Computed values

NbO2 [#88] by r2SCAN+SOC (remark: The undoped crystal's own electrons and holes change the coefficient by 10 μV/K or more up to 10¹⁹ per cm³ at 600 K and up to 10²⁰ at 900 K, and the second set's often at heavier doping and lower temperature too. Those values, of which some even have their sign reversed, hang on the gap, and on giving electrons and holes the same relaxation time. r2SCAN usually makes a gap too narrow. HSE06 gives these bands a gap of 1.27 eV) => undoped thermopower at 300 K with ∇T along a -877 uV/K, undoped thermopower at 600 K with ∇T along a -502 uV/K, undoped thermopower at 900 K with ∇T along a -367 uV/K, Seebeck tensor component Scc at 300 K without doping 136 uV/K, Seebeck tensor component Scc at 600 K without doping 7 uV/K, Seebeck tensor component Scc at 900 K without doping -40 uV/K